We ran r²SCAN+rVV10 on the reaction MoF6 → MoF5* + F* (dissociative adsorption) on bare Ir(111) surface (1.02 nm² cell) (remark: not checked against measurements; other bonds change too) and found that its reaction energy with the separated reactants as the zero of energy, to the product is -0.76 eV.